First-principles data

* bixbyite indium oxide (space group Ia-3), C(O)-Ti(In) complex, charge +2, spin 1/2, on the In site with 6 O at a mean 2.19 Å, about C1 symmetry, nucleus: In with 5 O at 2.12 to 2.16 Å, 3.46 Å from the atom with the most spin: DD-PBE0 on HSE06 geometries quadrupole coupling eQVzz/h of ¹¹⁵In 241 MHz, net spin on the atom (in its Voronoi cell) 0.005 electrons